Simulation summary

With r2SCAN, we obtain for TiMnRuRh in F-43m, no. 216 a plasma frequency of 3.81 eV, a rms Fermi velocity of 2.92 ×10⁵ m/s and a resistivity times mean free path of 11.7 ×10⁻¹⁶ Ω m².
Calculations on Pd4SbAs in Cmc21 with r2SCAN yield a plasma frequency of 2.93 eV, a rms Fermi velocity of 4.54 ×10⁵ m/s, a resistivity times mean free path of 27.3 ×10⁻¹⁶ Ω m², a lowest plasma frequency of 2.85 eV, a highest plasma frequency of 3.04 eV and a resistivity times mean free path along best axis of 26.7 ×10⁻¹⁶ Ω m².